crystal, symmetry, case, method, CBM depth below vacuum [eV], measured
Sb2SSeTe, P21/m, "two-dimensional crystal, 1 layer", r2SCAN+rVV10, 4.41, -
Ga3AlN3P(010), Cm, 8.3 Å film, r2SCAN+rVV10, 3.66, -
trirutile MgTa2O6(001), -, 18.4 Å film, RPBE, 4.50, -
ZrO2, P42/nmc, "(100) surface, 7.2 Å film", PBE, 2.34, ZrO2 (phase not stated): electron affinity = 2.5 eV
CaMg2Sb2, P-3m1, "(10-11) surface, 14.2 Å film", PBEsol, 4.07, -
ordered Sc0.75In0.25N(110), P4/mmm, 9.1 Å film, PBE, 2.84, -
RhTaO4(110), I41md, 7.1 Å film, LDA, 6.51, -
cubic AlSb(110), -, 4.4 Å film, HSE06, 3.57, "electron affinity = 3.65 eV (single crystal, (110) face, photoelectric threshold minus gap)"
WMoSe2Te2, Cm, "two-dimensional crystal, 2 layers", r2SCAN, 3.89, -
hexagonal La2O3(11-20), P-3m1, 9.8 Å film, PBEsol, 1.17, La2O3 (P-3m1): electron affinity = 1.9 eV
B2AsSb, R3m, "(11-20) surface, 3.5 Å film", PBE, 4.09, -
ordered AlP0.8As0.2(100), I-4, 4.4 Å film, PBE+D3(BJ), 4.98, -
ordered AlP0.5As0.5(110), Pmn21, 6.8 Å film, PBE, 3.64, -
Mg2LaTaO6(11-20), R-3, 8.4 Å film, PBEsol, 2.25, -
MgBeO2(11-20), P3m1, 13.5 Å film, HSE06@PBE, 1.53, -
LiMgAs(100), P4/nmm, 11.8 Å film, HSE06, 3.57, -